Computed values

AuInSe2 [P-421m] | HSE06 hybrid DFT | calculated minimum direct band gap 2.62 eV | calculated band gap with SOC 2.28 eV | calculated direct gap Eg,dir with spin-orbit coupling included 2.56 eV
triclinic FeMo₃S₄ [P-1] | HSE06 hybrid DFT | calculated minimum direct band gap 1.30 eV
hexagonal KNpO₂(CO₃) [P6₃/mmc] | r2SCAN meta-GGA | calculated minimum direct band gap 1.79 eV | calculated band gap with SOC 1.63 eV
monoclinic Hg₅I₂ [C2/m] | HSE06 hybrid DFT | calculated minimum direct band gap 1.05 eV | calculated band gap with SOC 0.49 eV | calculated direct gap Eg,dir with spin-orbit coupling included 0.90 eV
tetragonal strontium dichromate [P4₂/nmc] | HSE06 hybrid DFT | calculated minimum direct band gap 3.95 eV | calculated band gap with SOC 3.92 eV
orthorhombic Li₄Ca₂ThAs₄ [Immm] | HSE06 hybrid DFT | calculated minimum direct band gap 0.97 eV | calculated band gap with SOC 0.58 eV | calculated direct gap Eg,dir with spin-orbit coupling included 0.91 eV
tetragonal RaHAt [P4/nmm] | HSE06 hybrid DFT | calculated minimum direct band gap 3.66 eV | calculated band gap with SOC 3.06 eV | calculated direct gap Eg,dir with spin-orbit coupling included 3.06 eV
orthorhombic Ag₂HgSiS₄ [Pmn2₁] | GW (G₀W₀@r2SCAN) | calculated minimum direct band gap 1.73 eV | quasiparticle renormalization factor Z at the VBM 0.76 | QP weight at the CBM 0.79 | calculated band gap with SOC 1.72 eV | calculated direct gap Eg,dir with spin-orbit coupling included 1.72 eV
monoclinic RaP₃ [C2/m] | HSE06 hybrid DFT | calculated minimum direct band gap 1.36 eV | calculated band gap with SOC 1.27 eV | calculated direct gap Eg,dir with spin-orbit coupling included 1.36 eV
orthorhombic Ca₃NiP₂ [Pnma] | HSE06 hybrid DFT | calculated minimum direct band gap 0.52 eV | calculated band gap with SOC 0.44 eV | calculated direct gap Eg,dir with spin-orbit coupling included 0.52 eV
rhombohedral BaCaAsI [R3m] | HSE06 hybrid DFT | calculated minimum direct band gap 2.15 eV | calculated band gap with SOC 1.88 eV | calculated direct gap Eg,dir with spin-orbit coupling included 2.12 eV
monoclinic Na₂CrNpO₆ [P2₁/c] | r2SCAN+U | calculated minimum direct band gap 0.57 eV | calculated band gap with SOC 0.39 eV